Task: estimate the transition-state theory on rev-vdW-DF2//r2SCAN+rVV10 result for bis(ethylcyclopentadienyl)ruthenium adsorbed on a full inhibitor layer of HCOOH (bound by HCOOH + OH* → CHO2* + H2O; 1.4 per nm²) on methylated amorphous SiO2 (a model of SiOCH), with 2.8 Si-CH3 and 1.4 OH per nm² (1.45 nm² cell, gas at 10 Pa) (remark: not checked against measurements; one patch of a glass that a learned potential made; the slab may have a lower form; with estimated vibrations).
Answer: log10 θeq of the intact molecule at 250 °C, neglecting reactions -9.3